HSE06 gives KGe2H [P3m1] a calculated band gap of 1.2 eV.
r2SCAN+rVV10 gives Li3BN2 [C2/c] a density of 1.80 g/cm³ and a cohesive energy of 4.42 eV/atom. Experimentally, Li3BN2 (α, tetragonal, P42212) has a density of 1.75 g/cm³ (experimental density).